DFT results

According to HISS, the (110) facet of sellaite (MgF2) (13.1 Å slab) has a valence band maximum below the vacuum level of 11.48 eV.

According to HISS, a (100)-oriented Na2LiPSe4 surface [I-4, #82] (14.2 Å slab) has a valence band maximum below the vacuum level of 6.58 eV.

According to r2SCAN+D4, the (100) surface of MgZnO2 [Pmma] (10.6 Å film) has a valence band maximum below the vacuum level of 5.30 eV.

According to HSE06, the (110) surface of Sr3BeN2O [P4/mmm] (5.3 Å film) has a valence band maximum below the vacuum level of 3.15 eV.

At the sX-LDA level, the (010) surface of SnO [P212121] (10.9 Å film) shows a valence band maximum below the vacuum level of 5.32 eV. Experiment gives SnO (P4/nmm) an ionisation energy of 4.65 eV (film, p-type, measured in air, photoelectron spectroscopy in air).

At the PBEsol level, the (010) surface of Tl2Cu2ZrS4 [C2/m] (5.6 Å film) shows a valence band maximum below the vacuum level of 4.69 eV.

According to r²SCAN, a (010)-oriented RbBeCl3 surface [Cmc2_1, #36] (6.9 Å slab) has a valence band maximum below the vacuum level of 7.09 eV.

According to LDA, the (100) surface of Tl2ZnSiTe4 [I-42m] (8.3 Å film) has a valence band maximum below the vacuum level of 5.47 eV.

At the HISS+SOC level, the (11-20) surface of Ba2SnTe3 [P-3m1] (11.9 Å film) shows a valence band maximum below the vacuum level of 4.10 eV.

According to PBEsol, a (11-20)-oriented B8 MgTe surface (12.5 Å slab) has a valence band maximum below the vacuum level of 5.67 eV.

According to r²SCAN, the (100) surface of CaTi2WO8 [C2/m] (7.0 Å film) has a valence band maximum below the vacuum level of 7.51 eV.

At the PBEsol level, a (110)-oriented Cd4S3Se surface [Pmn2_1, #31] (10.9 Å slab) shows a valence band maximum below the vacuum level of 5.96 eV.

According to WC, a (11-20)-oriented SrCu2Se2 surface [P-3m1, #164] (8.2 Å slab) has a valence band maximum below the vacuum level of 3.74 eV.

According to HSE12, a (110)-oriented baddeleyite-type TaNO surface (10.5 Å slab) has a valence band maximum below the vacuum level of 6.21 eV.

According to HSE06, the (010) surface of In3Ga2P4Sb [Cm] (6.2 Å film) has a valence band maximum below the vacuum level of 5.55 eV.

At the TASK level, a (110)-oriented Mg3MoN4 surface [C2/m, #12] (11.2 Å slab) shows a valence band maximum below the vacuum level of 4.19 eV.

At the optB86b-vdW level, a (100)-oriented orthorhombic In2W3O12 surface (13.5 Å slab) shows a valence band maximum below the vacuum level of 8.28 eV.

At the PBEsol+D3(BJ) level, the (100) surface of Mg3ZnO4 [P4/nmm] (6.0 Å film) shows a valence band maximum below the vacuum level of 4.39 eV.

According to HSE06, Zn substituting for Ga (next to 1 In, 1 S and 2 Se) in a sheet of InGa3Se3S (1 in 12) (remark: doubtful) has a valence band maximum below the vacuum level of 6.13 eV.

According to HSE06, a (010)-oriented AuGaSe2 surface [Pna2_1, #33] (8.5 Å slab) has a valence band maximum below the vacuum level of 6.29 eV.

At the PBEsol level, the (001) surface of TlNiO3 [Pnma] (5.2 Å film) shows a valence band maximum below the vacuum level of 5.87 eV.

According to r²SCAN, a (0001)-oriented Nb2O3 surface [R-3, #148] (9.6 Å slab) has a valence band maximum below the vacuum level of 4.91 eV.

According to r²SCAN, the (11-20) surface of BaMoF6 [R-3m] (3.7 Å film) has a valence band maximum below the vacuum level of 5.45 eV.

According to PBEsol, a (001)-oriented K2NiF4-type Ca2SiO4 surface (5.8 Å slab) has a valence band maximum below the vacuum level of 4.06 eV.

According to rMS-RPBEl, the (100) surface of Mg2Zn3S5 [Imm2] (5.8 Å film) has a valence band maximum below the vacuum level of 6.01 eV.

At the LDA level, a sheet of Sn4TeS7 [P3m1, #156] (2 layers thick) (remark: doubtful) shows a valence band maximum below the vacuum level of 6.43 eV.

According to HSE06, the (100) surface of In2Ga2AlSb5 [I-4m2] (8.9 Å film) has a valence band maximum below the vacuum level of 4.94 eV.

According to HSE06, a (100)-oriented Si surface [C2/m, #12] (slab thickness 12.0 Å, H-passivated) has a valence band maximum below the vacuum level of 5.06 eV.

At the BEEF-vdW level, the (11-20) surface of RaCd2P2 [P-3m1] (6.6 Å film) shows a valence band maximum below the vacuum level of 3.99 eV.

According to revTPSS, a (11-20)-oriented Mg2SeTe surface [R3m, #160] (10.9 Å slab) has a valence band maximum below the vacuum level of 5.81 eV.

At the PBEsol level, Sb substituting for Se in a sheet of Ga2SeS (1 in 8) shows a valence band maximum below the vacuum level of 5.66 eV.

According to r²SCAN, the (100) surface of Rb2VCl4Br2 [I4/mmm] (10.6 Å film) has a valence band maximum below the vacuum level of 6.42 eV.